Calculated properties

PBE+D3(BJ) predicts that SnZrS$_{4}$ (P3m1, trigonal) has a volume of 22.4 Å³/atom.